First-principles data

- zinc-blende GaP (F-43m), Br on P's site: r²SCAN with HSE06 band edges transition level ε(1+/2+) measured from the VBM 1.55 eV, transition level ε(1+/2+) measured down from the CBM 0.70 eV, transition level ε(0/1+) measured from the VBM 1.90 eV, transition level ε(0/1+) measured down from the CBM 0.36 eV
- α-Al2O3 (R-3c), Bi on Al's site, net spin 1 μB at charge +1 and 0 μB at charge 0: HSE06 hybrid DFT transition level ε(0/1+) measured from the VBM 2.78 eV, transition level ε(0/1+) measured down from the CBM 5.34 eV
- luzonite-type Ga₀.₇₅Al₀.₂₅As, substitutional Sb on the Ga site, ordered phase of the alloy: DD-RSH-CAM (remark: a charge may not be stable) transition level ε(1−/0) measured from the VBM 1.81 eV, transition level ε(1−/0) measured down from the CBM 0.09 eV
- MgZnO2 (Pmc21), Pt on Mg's site, an ordered alloy: DD-RSH-CAM (remark: spin-orbit coupling matters here, and is left out; less sure for a partly filled d or f shell; the host's gap may be too wide) transition level ε(1−/0) measured from the VBM 4.34 eV, transition level ε(1−/0) measured down from the CBM 1.40 eV, transition level ε(2−/1−) measured from the VBM 5.04 eV, transition level ε(2−/1−) measured down from the CBM 0.69 eV
- ordered In₀.₂₅Al₀.₇₅As (P-43m, cubic), substitutional O on the As site, ordered phase of the alloy: r²SCAN with HSE06 band edges (remark: this method missed its lab check) transition level ε(1−/1+) measured from the VBM 1.04 eV, transition level ε(1−/1+) measured down from the CBM 1.11 eV
- α-quartz SiO2 (P3221), C on Si's site next to F on O's site, net spin 0 μB at charge +1 and 1 μB at charge 0, in a metastable form at charge 0: r2SCAN meta-GGA (remark: this method missed its lab check) transition level ε(0/1+) measured from the VBM 4.24 eV, transition level ε(0/1+) measured down from the CBM 2.37 eV
- β-Si3N4 (P63/m), Al on Si's site next to O on N's site, on the N site with 3 Si neighbours at a mean 1.73 Å, net spin 0 μB at charge 0 and 1 μB at charge -1: HISS (remark: one charge is never the lowest (negative U); this method missed its lab check) transition level ε(1−/0) measured from the VBM 5.89 eV, transition level ε(1−/0) measured down from the CBM 0.73 eV
- quartz-type germania, substitutional Au on the Ge site: HSE06 hybrid DFT (remark: not converged with the cell's size; spin-orbit coupling matters here, and is left out; less sure for a partly filled d or f shell; a charge may not be stable; the host's gap may be too narrow) transition level ε(1+/2+) measured from the VBM 1.65 eV, transition level ε(1+/2+) measured down from the CBM 3.93 eV
- ordered PbZr₀.₅Ti₀.₅O₃ (R3m, rhombohedral), substitutional Cu on the Ti site: HSE06 hybrid DFT (remark: less sure for a partly filled d or f shell; the host's gap is unsure; this method missed its lab check) transition level ε(1−/1+) measured from the VBM 0.29 eV, transition level ε(1−/1+) measured down from the CBM 3.63 eV
- 4H-SiC (P63mc), Mg on Si's site next to interstitial C, on the quasi-cubic site of Si, net spin 1 μB at charge +1 and 0 μB at charge 0, in a metastable form at charge 0: DD-r²SCAN (remark: it has rearranged away from the named sites) transition level ε(0/1+) measured from the VBM 1.32 eV, transition level ε(0/1+) measured down from the CBM 2.18 eV
- indium(III) phosphide, In-on-P antisite defect, spin-polarized, total moment 1 μB at charge state -1 and 0 μB at charge state -2: HISS (remark: this method missed its lab check) transition level ε(2−/1−) measured from the VBM 1.47 eV, transition level ε(2−/1−) measured down from the CBM 0.26 eV
- zinc-blende ZnS (F-43m, cubic), substitutional As on the Zn site: G0W0@r²SCAN + r²SCAN relaxation energies (remark: a charge may not be stable; an unsure finite-size correction; the host's gap may be too narrow; not converged with the cell's size; not checked against measurements) transition level ε(2+/3+) measured from the VBM 0.30 eV
- rhombohedral YOF (R-3m), Be on Y's site: r²SCAN with HSE06 band edges (remark: the carriers may be the host's own; a charge may not be stable; the host's gap may be too narrow; the carriers probably lie mostly on the host's atoms; this method missed its lab check) transition level ε(1+/3+) measured from the VBM 0.99 eV, transition level ε(1+/3+) measured down from the CBM 5.65 eV
- rock-salt PbSe (Fm-3m), Bi on Se's site: HSE06 hybrid DFT (remark: spin-orbit coupling matters here, and is left out; may be too deep; this method missed its lab check) transition level ε(1−/0) measured from the VBM 0.15 eV, transition level ε(1−/0) measured down from the CBM 0.57 eV
- F at the Se site of monolayer GeSe in its puckered, phosphorene-type phase (free-standing): rev-vdW-DF2 (remark: its spin or shape changed in this method; such values missed their lab check) transition level ε(0/1+) measured from the VBM 0.74 eV, transition level ε(0/1+) measured down from the CBM 0.44 eV, vacuum-referenced (+1/0) charge transition level -3.97 eV
- IGZO (P2/m, monoclinic), substitutional Al on the Ga site paired with an O self-interstitial, ordered-cation model, N↑ − N↓ equivalent to 0 μB at q = +2 and 1 μB at q = +1: HSE06 hybrid DFT transition level ε(1+/2+) measured from the VBM 0.44 eV, transition level ε(1+/2+) measured down from the CBM 2.58 eV